DFT results

Crystal & Case & Method & Quadrupole coupling eQVzz/h of ²⁷Al [MHz] & Net spin on the atom (in its Voronoi cell) [electrons] \\
\hline
wurtzite aluminum nitride & vacancy–Si complex (VAl–SiAl), charge -1, spin 1/2, about C1 symmetry, nucleus: Al with 4 N at 1.87 to 1.90 Å, 1.87 Å from the atom with the most spin, the higher in isotropic coupling's size of 2 such & PBEsol on HSE06 geometries & 3.92 & 0.000 \\